trigonal Zn5HgS5Se (space group P3m1), uniaxial strain ∥ [0001]: -1.6% / AM05 / median photon energy hν for optical transitions 5.604 eV
tetragonal Sr2TeSe2 (space group I4/mmm) / HSE06+BSE / median photon energy hν for optical transitions 4.344 eV
MgCdSn2O4 (space group Pmm2) / TASK / median photon energy hν for optical transitions 4.910 eV
cubic krypton (space group Fm-3m), at 4 GPa / r²SCAN+D3(BJ) / median photon energy hν for optical transitions 13.38 eV
rhombohedral AlB4N3P2 (space group R3m) / PBEsol / median photon energy hν for optical transitions 7.166 eV
cubic lanthanum aluminum oxide / PBEsol+D3 / median photon energy hν for optical transitions 8.757 eV
SrTaNO2 (space group Pmc21), +1% uniaxial strain along [010] / r2SCAN / median photon energy hν for optical transitions 6.462 eV / energy difference ΔE with respect to the unstrained lattice 0.907 meV/atom / uniaxial stress (tension positive) 2.290 GPa
BaSc4O7 (space group Pmn21), on the lattice of BaGa4O7 / SG4 / median photon energy hν for optical transitions 7.741 eV
zinc-blende magnesium telluride / LDA / median photon energy hν for optical transitions 4.831 eV
tetragonal Rb2TeO2F4 (space group I4/m), uniaxial strain ∥ [100]: -0.75% / PBEsol / median photon energy hν for optical transitions 11.00 eV / energy difference ΔE with respect to the unstrained lattice 0.103 meV/atom / uniaxial stress (tension positive) -0.117 GPa
tetragonal In2Ba3O6 (space group I4/mmm), -1.6% equibiaxial strain in (001) / PBEsol / median photon energy hν for optical transitions 7.424 eV / energy difference ΔE with respect to the unstrained lattice 6.177 meV/atom / mean in-plane normal stress in the tension-positive convention -3.507 GPa
hexagonal silver aluminum oxide (space group P6_3/mmc), +2.4% equibiaxial strain in (11-20) / LDA / median photon energy hν for optical transitions 4.599 eV / energy difference ΔE with respect to the unstrained lattice 16.76 meV/atom / mean in-plane normal stress in the tension-positive convention 10.06 GPa
tetragonal MoLa2O6 (space group I-42m) / r2SCAN / median photon energy hν for optical transitions 8.223 eV
Li3N (space group Pm-3m) / mTASK / median photon energy hν for optical transitions 4.599 eV
orthorhombic GaCuZn2Se4 (space group Fmm2) / r2SCAN / median photon energy hν for optical transitions 5.358 eV
chalcopyrite magnesium silicon arsenide / PBEsol / median photon energy hν for optical transitions 3.862 eV